With r2SCAN meta-GGA, we obtain for a (0 0 1) slab of Rb2KAlO3 (C2/m, No. 12) a specific surface energy of 0.46 J/m2.
With r2SCAN+rVV10, we obtain for LiAg4F5 (I4, No. 79) a magnetic moment of 0.00 Bohr magnetons per atom.
With r2SCAN meta-GGA, we obtain for a (0 1 0) slab of Ta2BC (Cmcm, No. 63) a specific surface energy of 2.01 J/m2.
Calculations on ullmannite-type IrSbSe (P213) with HSE06 hybrid DFT yield a computed minimum direct band gap of 2.06 eV.
Calculations on Fe5Ni4 (I4/mmm, No. 139) with r2SCAN meta-GGA yield a rigidity modulus of 66 GPa and an E of 177 GPa.
Calculations on Rb2PO3F (Pnma, No. 62) with r2SCAN meta-GGA yield a ΔH_f of -2.60 eV atom⁻¹.
Calculations on Ti3SnN (Pm-3m, No. 221) with r2SCAN meta-GGA yield a maximum magnetic moment on an individual atom of 0.58 μB, a net magnetization of 0.45 T, a magnitude of the spin polarisation P at the Fermi energy of 30 % and an E(lowest non-FM order) − E(FM) of 14 meV per magnetic atom.
With r2SCAN+rVV10, we obtain for ordered In0.25Al0.75Sb (P-43m, No. 215) a V/N of 30.4 Å3/atom.